First-principles data

| formula | space group | functional | energy of mixing from ZnS and CdS in the F-43m structure [meV/atom] |
|---|---|---|---|
| ZnCdS2 | P-4m2 | Stillinger-Weber (force field) | 18.29 |